{"compound": "hexagonal Th7Pt3", "space_group": "P63mc", "system": "(0001)-oriented surface", "method": "r²SCAN+rVV10", "surface energy [J/m2]": 1.53}
{"compound": "YBiO2Br2", "space_group": "P21/m", "method": "GGA-PBEsol", "volume [Å³/atom]": 20.9}
{"compound": "orthorhombic TlPbPO4", "space_group": "Pnma", "method": "vdW-DF3-opt2", "density [g/cm³]": 7.68, "energy above competing phases [meV/atom]": 4}
{"compound": "orthorhombic CaNiGe", "space_group": "Pnma", "system": "(100)-oriented surface, nonmagnetic calculation", "method": "r²SCAN", "surface energy [J/m2]": 0.90}
{"compound": "HfO2: monoclinic HfO2 with 1 Ag, 1 F and 1 H added, in charge state +2, structure 5483ce", "method": "PBEsol", "energy from the start [eV]": 0.20}
{"compound": "tetragonal AcAl4", "space_group": "I4/mmm", "method": "r²SCAN", "density [g/cm³]": 4.96, "energy above competing phases [meV/atom]": -22, "cohesive energy [eV/atom]": 3.93, "states at Fermi level [per eV per atom]": 0.36}
{"compound": "orthorhombic Mn5Fe13Ga7Ge3", "space_group": "Pmm2", "method": "r²SCAN", "volume [Å³/atom]": 12.8}
{"compound": "sample of MoS2 with 10^18.5 Ta and 10^16.6 O dopant atoms per cubic centimeter that was grown at 600 °C (anion share 1, hydrogen pressure 10^−4 bar) before annealing at 600 °C", "method": "r²SCAN", "remark": "hydrogen from H2 or its compound with the anion, whichever gives it the lower chemical potential; an upper limit", "log10 of the compensating charge per cm³": 12}
{"compound": "PdAuTe2", "space_group": "P4/mmm", "method": "r²SCAN+rVV10", "volume [Å³/atom]": 23.1}
{"compound": "triclinic LiSnP3O9", "space_group": "P-1", "method": "r²SCAN", "net magnetic moment [μB/atom]": 0.00}
{"compound": "tetragonal Mo5Si3", "space_group": "I4/mcm", "system": "(100)-oriented surface", "method": "GGA-PBE", "work function [eV]": 4.07}
{"compound": "KCa2CuCl6", "space_group": "R3", "method": "rev-vdW-DF2", "volume [Å³/atom]": 26.7}
{"compound": "cubic Laves phase CaNi2", "method": "r²SCAN", "net magnetic moment [μB/atom]": 0.13}
{"compound": "tetragonal SmMg2Si2", "space_group": "P4/mmm", "method": "r²SCAN", "remark": "4f moments left out", "net magnetic moment [μB/atom]": 0.00}
{"compound": "triclinic ZrS2Cl2", "space_group": "P-1", "method": "HSE06+D3", "theoretical band gap [eV]": 2.37}
{"compound": "Pd8P", "space_group": "Pnma", "method": "r²SCAN", "volume [Å³/atom]": 15.1}
{"compound": "α-VIr", "system": "(111)-oriented surface", "method": "r²SCAN+rVV10", "surface energy [J/m2]": 3.61}
{"compound": "orthorhombic SmNiGe", "space_group": "Pnma", "system": "(101)-oriented surface, nonmagnetic calculation", "method": "r²SCAN", "surface energy [J/m2]": 0.99}
{"compound": "NaTbCl4", "space_group": "P-1", "method": "PET-OMat corrected by r²SCAN+rVV10, by classical dynamics", "log10 of Na's tracer diffusion coefficient (or its upper limit) at 600 K with 2% of its sites empty, in dynamics under a potential corrected by DFT [cm²/s]": -6.63, "log ionic conductivity of Na (or its upper limit) at 600 K with 2% of its sites empty [log₁₀ of S/cm]": -2.09}
{"compound": "Ga4As3Sb under +1.7% strain", "method": "GGA-PBEsol", "energy above the binaries [meV per atom]": 25.4}
{"compound": "LuOF", "space_group": "F-43m", "system": "(111) surface", "method": "r²SCAN", "remark": "may be polar", "surface energy [J/m2]": 1.25}
{"compound": "pyrite-type ZnS2", "method": "r²SCAN", "remark": "without LO-TO splitting", "highest zone-center phonon frequency [cm-1]": 502}
{"compound": "Zr2TlN MAX phase", "method": "a learned potential, on slabs that it relaxed and DFT didn't", "mean surface energy of the equilibrium shape, from slabs that a learned potential relaxed and DFT didn't [J/m²]": 1.88, "share of the equilibrium shape on its main form of face, from slabs that a learned potential relaxed and DFT didn't [%]": 49, "flatness of the equilibrium shape, from slabs that a learned potential relaxed and DFT didn't": 1, "elongation of the equilibrium shape, from slabs that a learned potential relaxed and DFT didn't": 1.16, "sphericity of the equilibrium shape, from slabs that a learned potential relaxed and DFT didn't": 0.94}
{"compound": "tetragonal Rh3Ga3Ge4", "space_group": "I-42m", "method": "r²SCAN", "density [g/cm³]": 8.22, "energy above competing phases [meV/atom]": 48, "cohesive energy [eV/atom]": 4.44, "states at Fermi level [per eV per atom]": 0.21}